First-principles data

NaLaHfSnO6 (R3) | SevenNet-l3i5 (machine-learned potential) | GH 63.24 GPa | Hill-averaged Young's modulus 164.3 GPa | elastic modulus C11 260.6 GPa | elastic modulus C12 116.4 GPa | elastic modulus C13 81.60 GPa | elastic modulus C33 179.2 GPa
La2O3 (R-3c) | PBEsol | GH 41.58 GPa | Hill-averaged Young's modulus 110.4 GPa | elastic modulus C11 215.4 GPa | elastic modulus C12 124.1 GPa | elastic modulus C13 69.89 GPa
Ti3NbZn2 (P4/mmm) | PET-OMat-S (machine-learned potential) | GH 33.38 GPa | Hill-averaged Young's modulus 91.09 GPa | elastic modulus C11 132.3 GPa | elastic modulus C12 118.0 GPa | elastic modulus C13 97.30 GPa | elastic modulus C33 125.0 GPa
V3Ir5 (Amm2) | PET-OMat-S (machine-learned potential) | GH 143.6 GPa | Hill-averaged Young's modulus 368.1 GPa | isotropic Poisson ratio (VRH) 0.282 | longitudinal acoustic velocity (polycrystalline average) 5.350 km s⁻¹ | polycrystalline transverse sound velocity 2.950 km s⁻¹ | θD^el 406.0 K
BeLiAgGeS4 (I-4) | PET-MAD-S 1.6 (machine-learned potential) | GH 26.83 GPa | Hill-averaged Young's modulus 69.93 GPa | elastic modulus C11 81.78 GPa | elastic modulus C12 55.05 GPa | elastic modulus C13 41.53 GPa | elastic modulus C33 93.46 GPa
Co2Al3Si (Pn-3m) | PET-OMAD-S (machine-learned potential) | GH 66.11 GPa | Hill-averaged Young's modulus 170.9 GPa | frequency of the highest optical mode at Γ in the computed cell 364.7 cm-1 | mixing energy relative to CoSi2 and CoAl2 in the Fm-3m structure -19.88 meV/atom | isotropic Poisson ratio (VRH) 0.292 | longitudinal acoustic velocity (polycrystalline average) 7.083 km s⁻¹
V7Mo (I4/mmm) | PET-OMat-S (machine-learned potential) | GH 17.21 GPa | Hill-averaged Young's modulus 50.00 GPa | elastic modulus C11 200.6 GPa | elastic modulus C12 187.6 GPa | elastic modulus C13 139.5 GPa | elastic modulus C33 252.4 GPa
Hg2Zn2SeTe3 (P-4m2) | LDA | GH 19.17 GPa | Hill-averaged Young's modulus 51.40 GPa | elastic modulus C11 82.90 GPa | elastic modulus C12 32.69 GPa | elastic modulus C13 45.88 GPa | elastic modulus C33 69.08 GPa